Computed values

According to r²SCAN+rVV10, orthorhombic CsMnSe$_{2}$ (Immm, no. 71) has an electron effective mass of 2.60 m_e. At the r²SCAN+rVV10 level, monoclinic La$_{6}$P$_{2}$TeSe$_{3}$ (C2/m, no. 12) (remark: metallic, and in good metals electrons carry most of the heat) shows a bulk over shear modulus of 1.83, a longitudinal sound speed of 4.55 km/s, a transverse sound speed of 2.56 km/s, a mean sound speed of 2.85 km/s, a Debye temperature of 276 K and a minimum lattice thermal conductivity of 0.57 W/(m K).